Calculated properties

Within transition-state theory on optB88-vdW//r2SCAN+rVV10, the reaction O-[C6H15Si]* + HfCl4 → O-HfCl3* + [C6H15Si]Cl at a full inhibitor layer of butyl(dimethylamino)dimethylsilane (bound by SiMe2(nBu)(NMe2) + H* → SiC6H15* + C2H7N; 2.5 per nm²) on amorphous HfO2 with 6.7 OH per nm² (1.19 nm² cell, gas at 10 Pa) (remark: not checked against measurements; one patch of a glass that a learned potential made; with estimated vibrations) is found to have a log10(r_net / s⁻¹) per site at 150 °C, competing reactions neglected of -20.2, a log10(r_net / s⁻¹) per site at 250 °C, competing reactions neglected of -16.7 and a log10(r_net / s⁻¹) per site at 350 °C, competing reactions neglected of -14.4.
Within transition-state theory on ωB97M-V//r2SCAN+rVV10, the reaction O-[C5H10F3Si]* + HfCl4 → O-HfCl3* + [C5H10F3Si]Cl at a full inhibitor layer of (dimethylamino)dimethyl(3,3,3-trifluoropropyl)silane (bound by SiMe2(C2H4CF3)(NMe2) + H* → SiC5H10F3* + C2H7N; 2.1 per nm²), less one molecule per cell, on amorphous SiO2 with 4.1 OH/nm² (1.45 nm² supercell, gas pressure 10 Pa) (remark: not checked against measurements; one patch of a glass that a learned potential made; the slab has a lower form; with estimated vibrations) is found to have a log10(r_net / s⁻¹) per site at 150 °C, competing reactions neglected of -3.1, a log10(r_net / s⁻¹) per site at 250 °C, competing reactions neglected of -2.7 and a log10(r_net / s⁻¹) per site at 350 °C, competing reactions neglected of -2.4.
The reaction MoCl5 → MoCl4* + Cl* at a full inhibitor layer of 2,2,6,6-tetramethyl-3,5-heptanedione (enol) (bound by Hthd → C11H19O2* + ½ H2; 1.7 per nm²), less one molecule per cell, on clean TiN(100) (1.78 nm² supercell, gas pressure 10 Pa) was studied in transition-state theory on optB88-vdW//r2SCAN+rVV10 (remark: not checked against measurements; its electronic state is in doubt; the product can fall back, so it assumes a further step that takes 1 s; with estimated vibrations), where its log10(r_net / s⁻¹) per site at 250 °C, competing reactions neglected equals -0.3, its log10(r_net / s⁻¹) per site at 400 °C, competing reactions neglected equals -0.1 and its log10(r_net / s⁻¹) per site at 550 °C, competing reactions neglected equals 0.0.
The reaction [C6H6N]* + WOCl4 → Cl* + [C6H6N]WOCl3* at a full inhibitor layer of aniline (bound by aniline → C6H6N* + ½ H2; 2.7 per nm²) on clean (110) facet of W (1.48 nm² supercell, gas pressure 10 Pa) was studied in transition-state theory on optB88-vdW//r2SCAN+rVV10 (remark: not checked against measurements; each molecule is taken to wait as the bound ion; the adsorbed precursor is ionized, so this holds only at about one per cell; the product can fall back, so it assumes a further step that takes 1 s; with estimated vibrations), where its log10(r_net / s⁻¹) per site at 250 °C, competing reactions neglected equals -5.0, its log10(r_net / s⁻¹) per site at 400 °C, competing reactions neglected equals -4.3 and its log10(r_net / s⁻¹) per site at 550 °C, competing reactions neglected equals -5.6.
Within transition-state theory on rev-vdW-DF2//r2SCAN+rVV10, the reaction [C5H14NSi]* + HfCp2Me2 → Me* + [C5H14NSi]Hf(C5H5)2Me* (HfCp2Me2 = bis(cyclopentadienyl)dimethylhafnium) at a full inhibitor layer of (dimethylamino)trimethylsilane (bound by SiMe3(NMe2) → SiC5H14N* + ½ H2; 1.9 per nm²), less one molecule per cell, on clean (0001) facet of Ru (1.57 nm² supercell, gas pressure 10 Pa) (remark: not checked against measurements; from a constrained structure, not a true saddle; with estimated vibrations) is found to have a log10(r_net / s⁻¹) per site at 150 °C, competing reactions neglected of -16.8, a log10(r_net / s⁻¹) per site at 250 °C, competing reactions neglected of -13.9 and a log10(r_net / s⁻¹) per site at 350 °C, competing reactions neglected of -12.6.
Within transition-state theory on optB88-vdW//r2SCAN+rVV10, the reaction [C6H6N]* + Ir(MeCp)(chd) → MeCp* + [C6H6N]Ir(chd) (Ir(MeCp)(chd) = (1,3-cyclohexadiene)(methylcyclopentadienyl)iridium) at a full inhibitor layer of aniline (bound by aniline → C6H6N* + ½ H2; 5.4 per nm²), less one molecule per cell, on clean (111) facet of Cu (1.48 nm² supercell, gas pressure 10 Pa) (remark: not checked against measurements; an inhibitor lifts off the surface, over an unknown barrier; from a constrained structure, not a true saddle; includes a rearrangement of the surface; the products lie above the transition state; the top may be a constrained point on the way into the layer; with estimated vibrations) is found to have a log10(r_net / s⁻¹) per site at 150 °C, competing reactions neglected of -22.3, a log10(r_net / s⁻¹) per site at 250 °C, competing reactions neglected of -18.8 and a log10(r_net / s⁻¹) per site at 350 °C, competing reactions neglected of -15.3.